Simulation summary

## Hf4ZrC5(110) surface (I4/mmm), 4.6 Å film
HSE12s results
remark: doubtful: it includes the strain energy of another functional's geometry
surface energy γ: 1.91 J m-2

## Mg2HgSe3 (Cc), (010) surface, 12.7 Å film
MVS results
EA: 3.83 eV

## Rb2NbF6 (P-3m1), O incorporated on the F sublattice (O(F)), 5.56% O
r²SCAN-L results
remark: doubtful: the cells may differ in a second way, such as a distortion that only some of them made, so their differences needn't come from the stated change
density of electronic states g(E) within roughly 0.4 eV on either side of the Fermi level: 0.040 states/eV per atom

## Nb6VPd(100) surface (I4/mmm), 4.6 Å film
r²SCAN+SOC results
vacuum work function: 4.28 eV

## ZrTiZnGa (I-4m2), Nb incorporated on the Zr sublattice (Nb(Zr)), 1 in 8
MACE-MPA-0 (machine-learned potential) results
substitution energy E_sub: 0.31 eV

## CsInBr3(110) surface (Fm-3m), 16.1 Å film
HSE06 results
computed minimum direct energy gap: 1.994 eV

## Zr4BTe4 (C2/m)
N12 results
density of electronic states g(E) within roughly 0.2 eV on either side of the Fermi level: 0.358 states/eV per atom

## Au6InSb (P-6m2)
MS1 results
density of electronic states g(E) within roughly 0.4 eV on either side of the Fermi level: 0.309 states/eV per atom

## Y2Rh2Zn (Immm)
PET-MAD-S 1.6 (machine-learned potential) results
bulk modulus B0: 108 GPa

## Sr2CaCu2 (P4/mbm), Cd incorporated on the Ca sublattice (Cd(Ca)), 1 in 6
PBEsol results
substitution energy E_sub: -0.26 eV

## Sn3GeSSe7 (P3m1), neutral missing Sn atom (V(Sn)) (site 1 of 3), 48-atom cell, from the pure elements
SCAN+rVV10 results
remark: doubtful: it includes the strain energy of another functional's geometry
ΔEf: 2.43 eV

## Nb5In (P4/mmm), neutral missing Nb atom (V(Nb)) (next to 14 Nb), 24-atom cell
LDA results
density of electronic states g(E) within roughly 0.4 eV on either side of the Fermi level: 0.955 states/eV per atom